Task: estimate the r2SCAN+rVV10 result for orthorhombic cobalt digermanide (Pnnm) (fixed IrGe2 cell) (remark: doubtful).
Answer: spin polarisation near the Fermi level 20.11 %

Q: What does DFT-PBEsol give for orthorhombic Ru2NiPtO8 (Immm) (fixed Ru2PdPtO8 cell)?
A: The spin polarisation near the Fermi level is 14.76 %.

Q: What does DFT (r2SCAN) give for trigonal TiMo2CN2 (P3m1)?
A: The spin polarisation near the Fermi level is -52.35 % and the highest spin magnetic moment among all atomic sites is 0.276 Bohr magnetons.

Task: estimate the LAK result for cubic Ti3Cu (Fm-3m).
Answer: spin polarisation near the Fermi level -4.13 % and highest spin magnetic moment among all atomic sites 1.515 Bohr magnetons

Task: estimate the DFT (r2SCAN) result for orthorhombic Hf3VCN3 (Pmmm) (fixed Hf3TiCN3 cell).
Answer: spin polarisation near the Fermi level 28.35 %

Task: estimate the rev-vdW-DF2 result for tetragonal BaMnFeP2 (I-4m2) (remark: doubtful).
Answer: spin polarisation near the Fermi level 15.35 %

Task: estimate the DFT-PBEsol result for cubic Co8Si3Ge (Pm-3m) (remark: doubtful).
Answer: spin polarisation near the Fermi level -18.24 % and highest spin magnetic moment among all atomic sites 0.197 Bohr magnetons

Task: estimate the DFT (r2SCAN) result for tetragonal Sc4HfTiIn6 (I4/mmm) (under biaxial strain of +1.5% in the (001) plane).
Answer: spin polarisation near the Fermi level 19.49 % and highest spin magnetic moment among all atomic sites 0.947 Bohr magnetons